{"compound": "MnCuZnGa", "space_group": "Pmmm, no. 47", "method": "r2SCAN + SOC", "orbital moments (spins along c, Mn) [μB]": 0.010, "orbital moments (spins along a, Mn) [μB]": 0.005}
{"compound": "Y2FeAgC", "space_group": "P4/mmm, no. 123", "method": "r2SCAN + SOC", "magnetic anisotropy constant [MJ/m³]": -0.14, "magnetic anisotropy energy [meV per magnetic atom]": -0.084}
{"compound": "AuIn8Sn2", "space_group": "C2/m, no. 12", "method": "r2SCAN meta-GGA", "energy above hull [meV/atom]": 81}
{"compound": "VFe4Pt5", "space_group": "P4/mmm, no. 123", "method": "r2SCAN + SOC", "magnetic anisotropy energy [meV per magnetic atom]": 1.7}
{"compound": "WPdAu", "space_group": "P4/nmm, no. 129", "method": "r2SCAN meta-GGA", "field gradient Vzz (W) [×10²¹ V/m²]": -2.90}
{"compound": "AuScSnSe3", "space_group": "Pnma, no. 62", "method": "r2SCAN+rVV10", "field gradient Vzz (Au) [×10²¹ V/m²]": -40.5, "field gradient's asymmetry (Au)": 0.07, "quadrupole coupling size (Au) [MHz]": 536, "highest NQR line (Au) [MHz]": 268}
{"compound": "Ru2TaSn", "space_group": "I4/mmm, no. 139", "method": "r2SCAN meta-GGA", "fastest magnon speed [km/s]": 34}
{"compound": "Y4CTe2", "space_group": "C2/m, no. 12", "method": "r2SCAN+rVV10", "net magnetic moment [μB/atom]": 0.00}
{"compound": "UMn2Si2", "space_group": "I4/mmm, no. 139", "method": "r2SCAN meta-GGA", "absorption of a small sphere in water (400 to 700 nm) [μm²/μm³]": 15, "absorption of a small sphere in water (700 to 1350 nm) [μm²/μm³]": 4.9}
{"compound": "α-alumina", "system": "rhenium dopant on an aluminum site (Re_Al), in the growth that favours it most", "method": "r2SCAN with HSE06 band edges", "formation energy with Fermi level in mid gap [eV]": 2.72}
{"compound": "cubic KCl (100) on a tetragonal CaO2 (001) substrate", "method": "r2SCAN+rVV10 with HSE06 band edges", "remark": "this method missed its lab check", "conduction offset (film less substrate) [eV]": 0.69}
{"compound": "monoclinic As2Se3", "space_group": "P21/c", "method": "HSE06 + SOC", "undoped Seebeck coefficient (900 K) [μV/K]": -9}
{"compound": "Ni3Rh", "space_group": "C2/m", "method": "r2SCAN + SOC", "orbital moments (spins along [0.21 0 1], Rh) [μB]": 0.052, "orbital moments (spins along [1 0 −0.45], Rh) [μB]": 0.053}
{"compound": "Ca6TeS4", "space_group": "Cmcm, no. 63", "method": "r2SCAN+rVV10", "states at Fermi level with spin-orbit coupling [per eV per atom]": 0.30}
{"compound": "BaFeB", "space_group": "P4/nmm, no. 129", "method": "r2SCAN+rVV10", "mean Bader charge (Ba) [e]": 0.76, "mean Bader charge (Fe) [e]": 0.13, "mean Bader charge (B) [e]": -0.89}
{"compound": "LaScS3", "space_group": "Pnma, no. 62", "method": "r2SCAN + SOC", "undoped conductivity over relaxation time (a, 900 K) [×10¹⁸ per Ω m s]": 1.9e-05, "undoped conductivity over relaxation time (b, 900 K) [×10¹⁸ per Ω m s]": 2.7e-05, "undoped conductivity over relaxation time (c, 900 K) [×10¹⁸ per Ω m s]": 1.4e-05}